{"formula": "Pb2ZrTiO6", "sg": "P4mm", "case": "-3% uniaxial strain along [110]", "xc": "SCAN", "remark": "doubtful: it relaxed to a cell whose proportions differ from the given one's by over 8%", "electron band mass [m_e]": 0.83}
{"formula": "Ru3Ni", "sg": "Immm", "case": "at 4.5 GPa", "xc": "vdW-DF-cx", "calculated energy gap [eV]": 0.0}
{"formula": "HgZnSeTe", "sg": "P3m1", "xc": "RPBE", "calculated energy gap [eV]": 0.0}
{"formula": "rhombohedral Hf₂Zr₂N₃", "sg": "R3m", "case": "-0.75% isotropic strain within the (10-10) plane", "xc": "DFT-PBE", "volume per atom [Å³ per atom]": 14}
{"formula": "rhombohedral InCr₃O₆", "sg": "R3", "xc": "PBE+U", "largest atomic spin magnetic moment [μ_B]": 2.990}
{"formula": "rhombohedral Ba₂BiTaO₆", "case": "uniaxially strained by -2% along [1-100]", "xc": "MACE-MPA-0 (machine-learned potential)", "remark": "doubtful: the cells may differ in a second way, such as a distortion that only some of them made, so their differences needn't come from the stated change", "volume per atom [Å³ per atom]": 16}
{"formula": "orthorhombic Fe₄CoNi", "sg": "Amm2", "xc": "DFT-PBEsol", "net magnetic moment μ [μ_B/atom]": 2.2}
{"formula": "tetragonal Y₂S₂Te", "sg": "I4/mmm", "case": "P = 2 GPa", "xc": "HSE06@PBE", "calculated energy gap [eV]": 1.4}
{"formula": "orthorhombic plumbous fluoride (PbF₂)", "sg": "P2₁2₁2₁", "case": "+6.75% [100]/[010] shear strain", "xc": "B3LYP", "calculated energy gap [eV]": 5.8, "experiment": "unstrained PbF2 (phase not stated): band gap = 5.8 eV (300 K)"}
{"formula": "Al2PSb", "sg": "R3m", "case": "on the lattice of Ga2PSb", "xc": "r2SCAN+D3(BJ)", "calculated E_g^dir [eV]": 0.876}
{"formula": "Ga3YN4", "sg": "P-43m", "case": "on the lattice of Ga3InN4", "xc": "PET-MAD-S 1.6 (machine-learned potential)", "K_0 [GPa]": 193}
{"formula": "cubic Rh₂Bi", "sg": "Fm-3m", "xc": "vdW-DF-cx", "C44 [GPa]": 29.33, "polycrystalline Poisson's ratio ν (Hill average)": 0.402, "aggregate compressional wave velocity V_P [km s⁻¹]": 3.888, "isotropic aggregate V_S [km s⁻¹]": 1.573, "Debye temperature from elastic constants [K]": 195.7}